Simulation summary

monoclinic ordered In$_{0.25}$Ga$_{0.75}$P$_{0.75}$As$_{0.25}$ in Cm, (001) plane strained biaxially by -3% | HSE06@PBE | calculated smallest direct gap 1.673 eV
Ga$_{2}$BiSb$_{3}$Te$_{9}$, 2D form | HSE06 (remark: doubtful: the step to a band edge, which was taken from another method's bands, may not hold here) | calculated smallest direct gap 0.659 eV
cubic perovskite cesium lead bromide, (111) plane strained biaxially by +1.5% | HSE06@PBE | calculated smallest direct gap 1.919 eV
trigonal ordered Ti$_{0.5}$Zr$_{0.5}$S$_{2}$ in P$\bar{3}$m1, (0001) plane strained biaxially by +2.4% | PBE0 | calculated smallest direct gap 1.696 eV
orthorhombic CdInGaO$_{4}$ in Imma, (100) plane strained biaxially by -1.5% | HSE06@PBE | calculated smallest direct gap 2.478 eV
trigonal HfAsI in P3m1, (0001) plane strained biaxially by +2%, remaining dimensions unchanged | HSE06 (remark: doubtful: the step to a band edge, which was taken from another method's bands, may not hold here) | calculated smallest direct gap 2.575 eV
Ga2AlP3 in I-4m2, on the lattice of Ga2AlAs3 | PBE | calculated smallest direct gap 0.995 eV
trigonal ordered Mg$_{0.5}$Cd$_{0.25}$Zn$_{0.25}$O in P3m1, (11$\bar{2}$0) plane strained biaxially by -2% | PBE | calculated smallest direct gap 0.999 eV